transition-state theory on ωB97M-V//r2SCAN+rVV10 run on non-crystalline SiO2 with 4.1 surface OH groups per square nanometer, bis(cyclopentadienyl)ruthenium adsorbed on a full inhibitor layer of bis(dimethylamino)dimethylsilane (bound by SiMe2(NMe2)2 + H* → SiC4H12N* + C2H7N; 2.1 per nm²), less one molecule per cell,, in-plane cell area 1.45 nm² (remark: not checked against measurements; one patch of a glass that a learned potential made; the reference layer relaxed to a lower form; the slab has a lower form; with estimated vibrations) finished: Arrhenius activation energy of molecular desorption (250 °C) = 0.70 eV, log10 of the rate constant of molecular desorption in s⁻¹ (150 °C) = 7.9, log10 of the rate constant of molecular desorption in s⁻¹ (250 °C) = 9.6, log10 of the rate constant of molecular desorption in s⁻¹ (350 °C) = 10.6